DFT results

iron monosilicide in No. 221, (111) biaxial strain, ε∥ = +1.5%, ε⊥ = 0
functional: HSE06
strain energy: 8.489 meV/atom
average in-plane normal stress (+ tensile, − compressive): 8.631 GPa

MoNTi in No. 109, ε_[110] = -1%, uniaxial
functional: PET-OMat-S (machine-learned potential)
strain energy: 0.685 meV/atom
uniaxial stress (tension positive): -1.734 GPa

POI3 in Pmn21, +1.5% uniaxial strain along [001], other dimensions held
functional: PET-MAD-S 1.6+D3(BJ) (machine-learned potential)
strain energy: 0.207 meV/atom
uniaxial stress (tension positive): 0.119 GPa

Cu2CdGeTe4 in I-42m, -1.2% biaxial strain in the (001) plane
functional: LDA
strain energy: 1.683 meV/atom
average in-plane normal stress (+ tensile, − compressive): -0.815 GPa

MoSe6Te2W3 in No. 25, +4.5% shear, axes [010] and [001]
functional: rev-vdW-DF2
strain energy: 2.249 meV/atom
shear stress component: 0.665 GPa

C2N4O4Te3 in No. 15, ε_[010] = -2.4%, uniaxial
functional: rVV10
strain energy: 1.996 meV/atom
uniaxial stress (tension positive): -1.583 GPa

Ge2Pt2SeTe in No. 4, ε_[010] = -2%, uniaxial
functional: PET-OMAD-S (machine-learned potential)
strain energy: 4.472 meV/atom
uniaxial stress (tension positive): -3.726 GPa

MoNb7 in No. 123, (110) in-plane biaxial strain of +1.5%
functional: r2SCAN
remark: doubtful
strain energy: 3.981 meV/atom

FeLiMgO3 in No. 44, +1.5% uniaxial deformation along [001], cell otherwise fixed
functional: rigid-ion Morse (force field)
strain energy: 1.684 meV/atom
uniaxial stress (tension positive): 4.042 GPa

CdHg4S2Se4Zn in No. 8, (100) in-plane biaxial strain of +4.5%
functional: r2SCAN
strain energy: 24.94 meV/atom
average in-plane normal stress (+ tensile, − compressive): 3.277 GPa

B4Cr3 in No. 71, -2.4% uniaxial deformation along [001], cell otherwise fixed
functional: PET-MAD-S 1.6 (machine-learned potential)
strain energy: 8.481 meV/atom
uniaxial stress (tension positive): -14.93 GPa

KMgBiI6 in P312, +1% biaxial strain in the (0001) plane
functional: PBEsol
strain energy: 0.651 meV/atom
average in-plane normal stress (+ tensile, − compressive): 0.249 GPa

Hf2STe3 in No. 12, (100) in-plane biaxial strain of +3%
functional: r2SCAN+D3(BJ)
strain energy: 15.38 meV/atom
average in-plane normal stress (+ tensile, − compressive): 2.779 GPa

Cu4MoPt5 in No. 123, (001) in-plane biaxial strain of -1%
functional: EAM (force field)
strain energy: 1.069 meV/atom
average in-plane normal stress (+ tensile, − compressive): -1.301 GPa

Rh2O3(II)-type diiron trioxide in No. 60, (100) biaxial strain, ε∥ = -2.25%, ε⊥ = 0
functional: SevenNet-0 (machine-learned potential)
strain energy: 8.146 meV/atom
average in-plane normal stress (+ tensile, − compressive): -5.404 GPa

Co2IrNb in No. 38, +2% uniaxial deformation along [010], cell otherwise fixed
functional: SevenNet-0 (machine-learned potential)
strain energy: 4.646 meV/atom
uniaxial stress (tension positive): 5.542 GPa

15R-zinc monosulfide, ε_[0001] = -0.75%, uniaxial
functional: Stillinger-Weber (force field)
strain energy: 0.215 meV/atom
uniaxial stress (tension positive): -0.506 GPa

inverse Heusler CoFe2Ge, ε_[001] = -1%, uniaxial
functional: PET-OMat-S (machine-learned potential)
strain energy: 0.500 meV/atom
uniaxial stress (tension positive): -1.387 GPa

Zr4CrN5 in R-3m, +3.6% uniaxial strain along [0001], other dimensions held
functional: PET-OMat-S (machine-learned potential)
strain energy: 15.56 meV/atom
uniaxial stress (tension positive): 12.08 GPa

S5TeTiW2 in No. 8, (001) in-plane biaxial strain of +1%
functional: PET-OMat-S+D3(BJ) (machine-learned potential)
strain energy: 1.246 meV/atom
average in-plane normal stress (+ tensile, − compressive): 1.029 GPa

As2NaSn2 in No. 166, ε_[1-100] = -0.75%, uniaxial
functional: PET-MAD-S 1.6 (machine-learned potential)
strain energy: 0.362 meV/atom
uniaxial stress (tension positive): -0.579 GPa

Mo2Nb3Ru in No. 65, (001) in-plane biaxial strain of +0.75%
functional: PET-OMAD-S (machine-learned potential)
strain energy: 2.289 meV/atom
average in-plane normal stress (+ tensile, − compressive): 3.028 GPa

Ag6O6Se in No. 148, (11-20) in-plane biaxial strain of -1%
functional: r2SCAN
strain energy: 0.761 meV/atom
average in-plane normal stress (+ tensile, − compressive): -0.766 GPa

SnMoS4, sheet, +1.6% biaxial strain in its plane
functional: PBEsol
strain energy: 3.682 meV/atom
mean normal membrane stress (tension positive): 1.222 N/m